Computed values

| formula | space group | system | theory | result |
|---|---|---|---|---|
| CaScAlSiO₆ | C2 | - | r²SCAN | position of the strongest infrared absorption band 902 1/cm; intensity of the strongest IR band 830 km/mol; IR intensity summed over all modes 8120 km/mol; highest infrared-active longitudinal optical mode frequency 1048 1/cm |
| CuO | P4₂/mmc | - | r²SCAN | average linear coefficient of thermal expansion (CTE) at 1300 K 7.6 10⁻⁶/K |
| MgPt₅P | P4/mmm | - | PBEsol with spin–orbit coupling | plasma frequency along the a axis 3.9 eV; plasma energy along the c axis 3.7 eV |
| BaMgSi | P4/nmm | electrons | HSE06 with spin–orbit coupling | thermopower at room temperature for a doping level of 1e+18 cm⁻³ 14 μV K⁻¹; thermopower at room temperature for a doping level of 1e+19 cm⁻³ 13 μV K⁻¹; thermopower at room temperature for a doping level of 1e+20 cm⁻³ 7 μV K⁻¹; thermopower at room temperature for a doping level of 1e+21 cm⁻³ -14 μV K⁻¹ |